hybrid DFT (HSE06) gives Ge on Al's site next to a vacancy of N in wurtzite AlN in P63mc (net spin 1 μB at charge -1 and 0 μB at charge -2, in a metastable form at charge -1) (remark: one charge is never the lowest (negative U); such values missed their lab check) a structural relaxation energy of the q = -1 state from the atomic positions of the q = -2 state of 0.94 eV, a Huang–Rhys factor S for relaxation in charge state -1 from the geometry of charge state -2 of 27, an effective vibrational energy ħΩ of the charge -1 state along the -1/-2 configuration coordinate of 29 meV, a structural relaxation energy of the q = -2 state from the atomic positions of the q = -1 state of 0.98 eV, a Huang–Rhys factor S for relaxation in charge state -2 from the geometry of charge state -1 of 29 and an effective vibrational energy ħΩ of the charge -2 state along the -1/-2 configuration coordinate of 28 meV. HISS gives a Li dopant on a Ga site adjacent to a Zn dopant on a Ga site in wurtzite GaN in No. 186 (net magnetization 2 μB (q = +1), 1 μB (q = 0)) (remark: such values missed their lab check) a structural relaxation energy of the q = +1 state from the atomic positions of the q = 0 state of 1.05 eV, a Huang–Rhys factor S for relaxation in charge state +1 from the geometry of charge state 0 of 25, an effective vibrational energy ħΩ of the charge +1 state along the +1/0 configuration coordinate of 39 meV, a structural relaxation energy of the q = 0 state from the atomic positions of the q = +1 state of 1.16 eV, a Huang–Rhys factor S for relaxation in charge state 0 from the geometry of charge state +1 of 25 and an effective vibrational energy ħΩ of the charge 0 state along the +1/0 configuration coordinate of 44 meV.